Calculated properties

| compound | symmetry | theory | remark | E_form [eV atom⁻¹] |
|---|---|---|---|---|
| Al₂InP₂As | P3m1 | rSCAN | doubtful: it includes the strain energy of another functional's geometry | -0.59 |
| Zn₆Pd₃Nb₂Zr | Imm2 | r²SCAN+rVV10 | - | -0.31 |
| AcK₂SbS₄ | P2/m | mBEEF | - | -1.44 |
| Mo₃CrZrTa | R3m | MS-PBEl | - | 0.01 |
| NaZnTeH | R-3m | DFT (PBEsol) | - | -0.42 |
| AgCu₃LuMg | R3m | r²SCAN+SOC | - | -0.20 |
| SnAuAg | R3̄m | DFT (PBEsol) | - | -0.07 |
| ScTaAl4 | F-43m | r2SCAN meta-GGA | - | -0.41 |